Simulation summary

When the (211) surface plane of Mg2ZnGa (I4/mcm, #140) is calculated with r2SCAN, the electron work function is 3.7 eV. We ran r2SCAN on Ca3SbBO3 (P63/mmc, #194) and found that its lattice thermal conductivity along the most conductive direction at 300 K (BTE, r2SCAN) is 3.02 W/mK. When CaFeF5 (P21/c, #14) is calculated with r2SCAN+U, the E_f is -3.3 eV/atom. We ran r2SCAN on HfTa3C4 (Pm-3m, #221) and found that its degree of current spin polarization (negative when minority-spin dominated) is 0.00 %, its lowest Drude plasma frequency in any crystal direction is 7.35 eV, its maximum directional plasma frequency ωp,max is 7.35 eV, its resistivity × mean free path (ρλ) is 8.5 10⁻¹⁶ Ω m², its best-axis resistivity scaling figure of merit ρ0 × λ is 8.5 10⁻¹⁶ Ω m² and its resistivity–mean free path product along the least favorable axis is 8.5 10⁻¹⁶ Ω m². When Mg2In2SeS4 (P-3m1) is calculated with HSE06, the minimum vertical separation between the two lowest conduction bands near the CBM (HSE06, up to 5 eV) is 0.72 eV and the limited electron density-of-states effective mass (HSE06) is 0.21 mₑ. We ran HSE06 on PtVB5As2P4O26 (P2) and found that its calculated minimum direct band gap is 2.33 eV. We ran r2SCAN on LiNi2As (Fm-3m) and found that its volume is 11 Å3/atom. We ran r2SCAN on TlBiTiSnO6 (F-43m, #216) and found that its E_f is -1.8 eV/atom. We ran r2SCAN on Hf2Ni2Sn (P42/mnm, #136) and found that its volume is 17 Å3/atom. When V4Mo3 (R-3, #148) (start: r²SCAN) is calculated with G0W0 from r2SCAN, the G0W0 quasiparticle lifetime of electrons 2 eV above the Fermi level is 9.1 fs, the electron inelastic mean free path λ at 2 eV in the G0W0 approximation is 3.2 nm, the G0W0 hole lifetime at 2 eV is 4.6 fs, the inelastic scattering length of holes at 2 eV in the G0W0 approximation is 0.8 nm and the electron inelastic mean free path λ at 5 eV in the G0W0 approximation is 0.8 nm. When Ni2GaAs (Pmmn, #59) is calculated with PBEsol, the magnetic moment per atom is 0.0 Bohr magnetons per atom. When chalcopyrite lithium gallium telluride is calculated with HSE06, the calculated Eg is 2.5 eV. As measured, it has a band gap of 2.41 eV (chalcopyrite, single crystal, 298 K).